Computed values

Calculations on a Zn atom (bonded to 3 O at 1.83 to 1.93 Å) in amorphous InGaZnO4 of low density (5.24 g/cm³) (defect-free, quenched sample 6) with LAK on r2SCAN geometries (remark: such values missed their lab check; a learned potential made the glass) yield a quadrupole coupling C_Q of ⁶⁷Zn of 54.0 MHz.